DFT results

formula & case & functional & remark & core-level W 4f7/2 binding energy (from the Fermi level, calibrated to one measured line) [eV] & core-level W 4f7/2 binding-energy shift (relative to the substrate's own line) [eV] & initial-state part of the W 4f7/2 shift (relative to the substrate's own line) [eV] & final-state (screening) part of the W 4f7/2 shift (relative to the substrate's own line) [eV] \\
\hline
clean W(110) & W atom (in ClOW; bonded to O and Cl, and to 3 W of the surface) of reacted WOCl4 (split into ClOW (on W) and 3 × Cl (on W)), adsorbed at an areal density of 0.88/nm² & r²SCAN ΔSCF on r²SCAN+rVV10 geometries & its lab check passed, but had no case like this; other products may be lower; less sure for a transition metal in a compound & 31.54 & 0.15 & 0.28 & -0.13 \\